Simulation summary

| Formula | Space group | System | Method | Remark | Formation energy [eV] |
|---|---|---|---|---|---|
| Ba4PtAg2 | P-1 | neutral Ag-on-Pt antisite, 35-atom cell, from the pure elements | MS0 | doubtful: it includes the strain energy of another functional's geometry | 1.3 |
| HfRh4Ga3 | P4/mmm | neutral Ga vacancy (site 3 of 3), 32-atom cell, from the pure elements | r2SCAN+SOC | - | 1.4 |
| Y<sub>4</sub>CNSe<sub>2</sub> | P2/m, no. 10 | neutral Y<sub>i</sub> center, 32-atom cell, from the pure elements | r2SCAN | - | 6.2 |
| FeCo<sub>2</sub> | R3m, no. 160 | neutral V<sub>Fe</sub> center (6-fold site), 24-atom cell, Fe-rich | HSE06 | doubtful: it includes the strain energy of another functional's geometry | -0.7 |
| Ga<sub>7</sub>AlSe<sub>6</sub>S<sub>2</sub> | P3m1, no. 156 | neutral V<sub>Se</sub> center (site 6 of 6), 48-atom cell, from the pure elements | r2SCAN+rVV10 | - | 3.1 |
| YScAlN<sub>3</sub> | P3m1, no. 156 | neutral V<sub>N</sub> center (site 2 of 6), 48-atom cell, from the pure elements | r2SCAN | doubtful | 2.9 |
| Pt<sub>3</sub>Ag<sub>3</sub>Te<sub>8</sub> | R-3m, no. 166 | neutral Ag<sub>Te</sub> center (next to 1 Ag and 3 Pt), 28-atom cell, from the pure elements | r2SCAN | - | 1.5 |
| Ta<sub>3</sub>MoS<sub>6</sub>Se<sub>2</sub> | Imm2, no. 44 | neutral V<sub>Ta</sub> center (next to 4 S and 2 Se), 24-atom cell, from the pure elements | HSE06+D3(BJ) | doubtful: it includes the strain energy of another functional's geometry | 7.0 |